Computed values

| crystal | space group | case | method | remark | result |
|---|---|---|---|---|---|
| MgZnHf2N4 | C2 | - | DFT (r2SCAN) | - | median optical transition energy 6.665 eV; ΔE_mix vs. I-42d ZnHfN2 and I-42d MgHfN2 0.781 meV/atom |
| Mg2La2Bi2O | I4/mmm, tetragonal | - | hybrid DFT (HSE06) | - | computed band gap Eg 0.0 eV |
| MgTaRuIr | F-43m, cubic | (110) surface plane, 19.8 Å film | hybrid DFT (HSE06) | - | computed band gap Eg 0.0 eV |
| Ti2Pt3Zn | C2/m, monoclinic | (100) surface plane, 12.3 Å film | r2SCAN+rVV10 | - | vacuum work function 4.2 eV |
| BaCoSi | P4/nmm, tetragonal | - | DFT-PBEsol | - | minimum optical phonon frequency ω_min at the Γ point (imaginary modes negative) 65.68 cm^-1 |
| InGa3Al2P6 | C2 | (100) surface, 17.6 Å film | hybrid DFT (HSE06) | - | electron affinity χ 4.1 eV |
| Al5As3Sb2 | Imm2, orthorhombic | (100) surface plane, 8.3 Å film | SCAN | - | VBM depth below vacuum 5.4 eV |
| VPd | Pnma, orthorhombic | (110) surface plane, 7.9 Å film | hybrid DFT (HSE06) | - | computed band gap Eg 0.0 eV |
| TaCrN | P31m | - | DFT (r2SCAN) | - | unit cell dimension a 5.066 Å; c 4.637 Å; density 11.94 g cm⁻³; mean nearest-neighbour distance 2.000 Å; closest atom–atom distance 1.906 Å |
| SrTiPt2Al | I-4m2 | neutral Sr vacancy, 25-atom cell | DFT-PBEsol | - | electronic density of states near the Fermi level (within about 0.4 eV) 0.904 states/eV per atom |
| rhombohedral BaBiO3 | - | Se substitutional on O (SeO), 1 in 18 | r2SCAN+D3(BJ) | doubtful: it includes the strain energy of another functional's geometry | substitution energy E_sub 2.9 eV |
| Co3Cu | P4/mmm, tetragonal | (110) surface plane, 5.2 Å film | DFT-PBEsol | - | surface energy σ 2.6 J m⁻² |
| TaIr2Cu | I4/mmm, tetragonal | (100) surface plane, 4.0 Å film | rev-vdW-DF2 | - | electronic density of states near the Fermi level (within about 0.2 eV) 0.865 states/eV per atom |
| VIr5 | Cmmm | (100) surface, 3.8 Å film | hybrid DFT (HSE06) | doubtful: it includes the strain energy of another functional's geometry | surface energy σ 3.4 J m⁻² |
| Pt7Cu4 | P-1, triclinic | - | DFT-PBEsol | - | average volume per atom 14 A^3/atom |
| WO3 | P-42_1m, tetragonal | Re substitutional on W (ReW), 1 in 8 | hybrid DFT (HSE06) | doubtful | total magnetic moment per cell 0.500 Bohr magnetons; highest spin moment of any atom 0.119 Bohr magnetons |